Calculated properties

1. LaY2LuO6 (space group P3m1): PBEsol direction-averaged hole mass m<sub>h</sub> (harmonic mean) 1.242 mₑ, Voigt–Reuss–Hill shear modulus 41.20 GPa, aggregate Young's modulus Y (VRH) 112.9 GPa, C<sub>11</sub> 235.2 GPa, C<sub>12</sub> 152.9 GPa
2. CsCd<sub>4</sub>P<sub>3</sub> (space group P4/mmm, no. 123): AK13 direction-averaged hole mass m<sub>h</sub> (harmonic mean) 0.684 mₑ